First-principles data

Crystal	Space group	Case	Functional	Remark	Result
Aurivillius-phase SrBi2Ta2O9	Cmc21	Ir on Bi's site	G₀W₀@r2SCAN + r2SCAN relaxation energies	spin-orbit coupling matters here, and is left out; less sure for a partly filled d or f shell; the host's gap is unsure; not converged with the cell's size; not checked against measurements	transition level above valence band (+1/0) 2.02 eV
ZnMgO₂	#26	Al_Zn defect, chemically ordered alloy	HSE06 + a hydrogenic model with r2SCAN's band mass	the host's gap may be too narrow; this method missed its lab check	transition level above valence band (+1/0) 3.78 eV; transition level below conduction band (+1/0) 0.08 eV
wurtzite AlN	#186	B_Al-V_N associate, net magnetization 1 μB (q = 0), 0 μB (q = -1)	DFT (r2SCAN)	this method missed its lab check	transition level above valence band (0/-1) 4.19 eV; transition level below conduction band (0/-1) 0.72 eV
freestanding 2H-phase WS₂ monolayer with one S atom replaced by C under 2% in-plane biaxial compression	-	-	hybrid DFT (HSE06)	such values missed their lab check	transition level above valence band (0/-1) 1.30 eV; transition level below conduction band (0/-1) 1.25 eV; transition level relative to the vacuum level (0/-1) -4.73 eV; transition level above valence band (-1/-2) 2.90 eV; transition level below conduction band (-1/-2) -0.35 eV; transition level relative to the vacuum level (-1/-2) -3.14 eV
stibnite Sb₂S₃	#62	P_Sb defect, Wyckoff position 4c, coordinated by 6 S at an average distance of 2.84 Å	DD-RSH-CAM	a lower state may be missing; a charge may not be stable	transition level above valence band (0/-2) 1.56 eV; transition level below conduction band (0/-2) 0.25 eV
Al₃GaP₄	#215	Clᵢ defect, chemically ordered alloy	DD-RSH-CAM	a lower state may be missing; this method missed its lab check	transition level above valence band (+1/-1) 1.45 eV; transition level below conduction band (+1/-1) 1.01 eV
an extra Ta atom in hydrogenated amorphous silicon carbonitride (SiCN:H) with 39% H	-	mean over cells' lowest sites	DD-PBE0 on r2SCAN geometries	not checked against measurements; the glass is a bond-switching model	transition level above valence band (+2/+1) 1.39 eV; transition level above valence band (+1/0) 3.08 eV
vanadium-for-tin substitution in an isolated 1T-phase SnS₂ monolayer	-	-	hybrid DFT (HSE06)	the defect holds the carrier little better than the perfect sheet does; such values missed their lab check	transition level above valence band (+2/+1) -0.11 eV; transition level below conduction band (+2/+1) 2.63 eV; transition level relative to the vacuum level (+2/+1) -7.55 eV
cubic Sc₂O₃	#206	C_O defect	hybrid DFT (HSE06)	an unsure finite-size correction; the host's gap may be too narrow	transition level above valence band (+6/+4) 1.81 eV; transition level below conduction band (+6/+4) 3.90 eV
2H-MoTe2	P63/mmc	interstitial Mn	r2SCAN+rVV10 with HSE06 band edges	a lower state may be missing; less sure for a partly filled d or f shell; a charge may not be stable	transition level above valence band (+1/0) 0.11 eV; transition level below conduction band (+1/0) 1.08 eV
Fe on Pt's site in free-standing monolayer 1T-PtS2	-	-	r2SCAN+rVV10	such values missed their lab check	transition level above valence band (+1/0) 0.02 eV; transition level below conduction band (+1/0) 2.04 eV; transition level relative to the vacuum level (+1/0) -6.66 eV; transition level above valence band (0/-1) 1.52 eV; transition level below conduction band (0/-1) 0.55 eV; transition level relative to the vacuum level (0/-1) -5.16 eV
rutile SnO₂	-	Bi_Sn defect, lowest-energy configuration for each charge state	hybrid DFT (HSE06)	not checked against measurements	transition level above valence band (0/-1) 2.55 eV; pressure coefficient of the transition level's height above the valence band (0/-1) 40 meV/GPa; pressure coefficient of the transition level's depth below the conduction band (0/-1) 15 meV/GPa
orthorhombic YF3	Pnma	interstitial P	hybrid DFT (HSE06)	a lower state may be missing; the host's gap may be too narrow; this method missed its lab check	transition level above valence band (+3/+1) 4.96 eV; transition level below conduction band (+3/+1) 5.26 eV; transition level above valence band (+1/0) 5.64 eV; transition level below conduction band (+1/0) 4.59 eV; transition level above valence band (0/-1) 6.21 eV; transition level below conduction band (0/-1) 4.01 eV
InAlP2	P-4m2	Zn on Al's site	r2SCAN with HSE06 band edges	may be too deep; only probably shallow; this method missed its lab check	transition level above valence band (0/-1) 0.10 eV; transition level below conduction band (0/-1) 2.16 eV
interstitial Rh atom in a-SiOₓ (x = 1.5)	-	energetically preferred site of each cell, arithmetic mean over cells	r2SCAN+rVV10 on r2SCAN geometries	not checked against measurements; the glass is a bond-switching model	transition level above valence band (+1/0) 1.19 eV; transition level above valence band (0/-1) 1.64 eV
Al₄Sb₃As	#215	B_As defect, chemically ordered alloy	hybrid DFT (HSE06)	not converged with the cell's size; spin-orbit coupling matters here, and is left out; may be too deep	transition level above valence band (0/-1) 0.17 eV; transition level below conduction band (0/-1) 1.25 eV